Simulation summary

Formula  Symmetry  System  Functional  Computed band-gap energy [eV]
Ca₂GaTaO₆  I4/m, #87  -  HSE06@PBE  6.2
Ag6AsPO8  R3  -4.5% biaxial strain in the (10-10) plane  HSE06 hybrid DFT  1.6